Computed values

Calculations on La₃Ge₆N₁₁ (P4bm) with r2SCAN meta-GGA yield an energy separation between the two highest valence bands of 0.00 eV.